Simulation summary

monoclinic LiGdW<sub>2</sub>O<sub>8</sub> in P2/c by DFT (r2SCAN) => O 2p orbital occupancy per atom 4.8, normalized first moment of the occupied O 2p projected density of states about the VBM -2.12 eV
triclinic Al<sub>9</sub>CrO<sub>12</sub>(BO<sub>3</sub>)<sub>2</sub> in P1 by r2SCAN+U => Al 3p orbital occupancy per atom 0.7, normalized first moment of the occupied Al 3p projected density of states about the VBM -4.66 eV, Cr 3d orbital occupancy per atom 4.1, normalized first moment of the occupied Cr 3d projected density of states about the VBM -1.96 eV, B 2p orbital occupancy per atom 1.0, normalized first moment of the occupied B 2p projected density of states about the VBM -5.81 eV
monoclinic Rb<sub>2</sub>LaCeTe<sub>4</sub> in P2/m by r2SCAN+rVV10 => Ce 4f orbital occupancy per atom 1.2, normalized first moment of the occupied Ce 4f projected density of states about the VBM -0.15 eV, Te 5s orbital occupancy per atom 1.7, normalized first moment of the occupied Te 5s projected density of states about the VBM -10.31 eV, Te 5p orbital occupancy per atom 4.8, normalized first moment of the occupied Te 5p projected density of states about the VBM -1.96 eV
tetragonal CaCrCuAs<sub>2</sub> in I-4m2 by DFT (r2SCAN) => Cr 3d orbital occupancy per atom 5.1, band center ε_3d − E<sub>F</sub> of occupied Cr states -2.10 eV, Cu 3d orbital occupancy per atom 9.7, band center ε_3d − E<sub>F</sub> of occupied Cu states -3.20 eV, As 4s orbital occupancy per atom 1.7, band center ε_4s − E<sub>F</sub> of occupied As states -11.38 eV
orthorhombic Ba<sub>2</sub>Ag<sub>3</sub>Au in Fmmm by DFT (r2SCAN) => Ba 5p orbital occupancy per atom 6.0, band center ε_5p − E<sub>F</sub> of occupied Ba states -14.23 eV, Ag 4d orbital occupancy per atom 9.9, band center ε_4d − E<sub>F</sub> of occupied Ag states -4.97 eV, Au 5d orbital occupancy per atom 9.9, band center ε_5d − E<sub>F</sub> of occupied Au states -4.46 eV
tetragonal Y<sub>2</sub>AuZn<sub>3</sub>Al<sub>4</sub> in P-4m2 by DFT (r2SCAN) => Al 3p orbital occupancy per atom 2.7, band center ε_3p − E<sub>F</sub> of occupied Al states -3.17 eV
tetragonal Y<sub>5</sub>Mg<sub>4</sub>Au in P4/mmm by DFT (r2SCAN) => Y 4d orbital occupancy per atom 2.4, band center ε_4d − E<sub>F</sub> of occupied Y states -1.28 eV, Au 5d orbital occupancy per atom 9.6, band center ε_5d − E<sub>F</sub> of occupied Au states -5.01 eV
tetragonal ScTaRu<sub>2</sub> in P4/mmm by DFT (r2SCAN) => Sc 3d orbital occupancy per atom 1.8, band center ε_3d − E<sub>F</sub> of occupied Sc states -2.75 eV, Ta 5d orbital occupancy per atom 3.7, band center ε_5d − E<sub>F</sub> of occupied Ta states -3.27 eV, Ru 4d orbital occupancy per atom 7.4, band center ε_4d − E<sub>F</sub> of occupied Ru states -2.93 eV